DFT results

AuBO2 (space group R-3m, No. 166); PBE+U; average band velocity magnitude at E_F: 2.738 10⁵ m/s
K2TaNbO6 (space group P4/mmm), -1% biaxial strain in the (001) plane; PET-OMat-S (machine-learned potential); cell volume per atom: 13 A^3/atom
cubic perovskite strontium zirconate; HSEsol; theoretical lowest direct bandgap: 5.199 eV
ordered Hf0.5Ti0.5IrSi2 (space group Pm, No. 6), (001) biaxial strain, ε = +2%; PBE; mean density of states in a window of roughly ±0.2 eV centred on E_F: 0.555 states/eV per atom